SrCuAl [P4/nmm] was studied in DFT-r2SCAN, where its reflectance (450 nm) equals 57 %, its reflectance (550 nm) equals 66 %, its reflectance (633 nm) equals 70 % and its reflectance (650 nm) equals 69 %.
Within DFT-r2SCAN, La2YbH8 [Immm] is found to have a reflectance (450 nm) of 26 %, a reflectance (550 nm) of 19 %, a reflectance (633 nm) of 19 % and a reflectance (650 nm) of 19 %.
Ti3Ni12Sb [P4/mmm] was studied in DFT-r2SCAN, where its reflectance (450 nm) equals 65 %, its reflectance (550 nm) equals 63 %, its reflectance (633 nm) equals 66 % and its reflectance (650 nm) equals 66 %.
Within DFT-r2SCAN, Nb [Fddd] is found to have a reflectance (450 nm) of 57 %, a reflectance (550 nm) of 65 %, a reflectance (633 nm) of 62 % and a reflectance (650 nm) of 62 %.
Within DFT-r2SCAN, Ag5In [C2/m] is found to have a reflectance (450 nm) of 66 %, a reflectance (550 nm) of 74 %, a reflectance (633 nm) of 86 % and a reflectance (650 nm) of 87 %.
Within DFT-r2SCAN, ScMg2Zn9 [R-3m] is found to have a reflectance (450 nm) of 66 %, a reflectance (550 nm) of 66 %, a reflectance (633 nm) of 62 % and a reflectance (650 nm) of 62 %.
Within DFT-r2SCAN, DyAgPb [P6_3mc] is found to have a reflectance (450 nm) of 50 %, a reflectance (550 nm) of 55 %, a reflectance (633 nm) of 58 % and a reflectance (650 nm) of 58 %.
Within DFT-r2SCAN, Sc8Se [P-62m] is found to have a reflectance (450 nm) of 48 %, a reflectance (550 nm) of 56 %, a reflectance (633 nm) of 53 % and a reflectance (650 nm) of 52 %.
Within DFT-r2SCAN, NiSnSe4 [Imma] is found to have a reflectance (450 nm) of 32 %, a reflectance (550 nm) of 31 %, a reflectance (633 nm) of 38 % and a reflectance (650 nm) of 39 %.
PaCu4Si3 [P4/mmm] was studied in DFT-r2SCAN, where its reflectance (450 nm) equals 47 %, its reflectance (550 nm) equals 57 %, its reflectance (633 nm) equals 58 % and its reflectance (650 nm) equals 58 %.
ordered Mg0.5Zn1.5Rh [P2_1/m] was studied in DFT-r2SCAN, where its reflectance (450 nm) equals 47 %, its reflectance (550 nm) equals 57 %, its reflectance (633 nm) equals 59 % and its reflectance (650 nm) equals 59 %.
Within DFT-r2SCAN, SrAlSi [P63/mmc] is found to have a reflectance (450 nm) of 41 %, a reflectance (550 nm) of 38 %, a reflectance (633 nm) of 29 % and a reflectance (650 nm) of 27 %.
Y4RhIn3 [P4/mmm] was studied in DFT-r2SCAN, where its reflectance (450 nm) equals 52 %, its reflectance (550 nm) equals 50 %, its reflectance (633 nm) equals 49 % and its reflectance (650 nm) equals 50 %.
Within DFT-r2SCAN, Zr2Mn3Ir [R-3m] is found to have a reflectance (450 nm) of 53 %, a reflectance (550 nm) of 55 %, a reflectance (633 nm) of 57 % and a reflectance (650 nm) of 57 %.
SrCaCu2Ga2 [P-3m1] was studied in DFT-r2SCAN, where its reflectance (450 nm) equals 67 %, its reflectance (550 nm) equals 68 %, its reflectance (633 nm) equals 72 % and its reflectance (650 nm) equals 73 %.
Within DFT-r2SCAN, YCuAu [P-6m2] is found to have a reflectance (450 nm) of 36 %, a reflectance (550 nm) of 71 %, a reflectance (633 nm) of 74 % and a reflectance (650 nm) of 75 %.